Calculated properties

Ag2PbSeS (space group I4cm, #108) by r2SCAN+rVV10 shifted to the HSE06 gap -> calculated absorption onset relative to the band gap 0.34 eV, photon energy hν at the 10 per micron onset of direct absorption 1.96 eV, α_direct at λ = 589 nm 16 per μm, limiting efficiency of a 0.5-micrometre-thick solar cell based on the direct absorption spectrum 22.2 %
C20H10O4 (space group P-1, #2) by r2SCAN+rVV10 shifted to the HSE06 gap -> calculated absorption onset relative to the band gap 0.13 eV, photon energy hν at the 10 per micron onset of direct absorption 2.89 eV, α_direct at λ = 589 nm 0.00 per μm, limiting efficiency of a 0.5-micrometre-thick solar cell based on the direct absorption spectrum 7.2 %
SnTe2 (space group Ibam) by r2SCAN+rVV10 shifted to the HSE06 gap -> calculated absorption onset relative to the band gap 0.94 eV, photon energy hν at the 10 per micron onset of direct absorption 1.92 eV, α_direct at λ = 589 nm 19 per μm, limiting efficiency of a 0.5-micrometre-thick solar cell based on the direct absorption spectrum 8.5 %
Cs5NpS6 (space group C2/m, #12) by r2SCAN+rVV10 shifted to the HSE06 gap -> calculated absorption onset relative to the band gap 0.43 eV, photon energy hν at the 10 per micron onset of direct absorption 2.34 eV, α_direct at λ = 589 nm 0.13 per μm, limiting efficiency of a 0.5-micrometre-thick solar cell based on the direct absorption spectrum 14.0 %